We ran MACE-MPA-0 (machine-learned potential) on InGaBN3 (P63/m) (remark: doubtful: it includes the strain energy of another functional's geometry) and found that its formation energy referenced to the P63/mcm phases of InB2N3 and InGa2N3 is 17.49 meV per atom.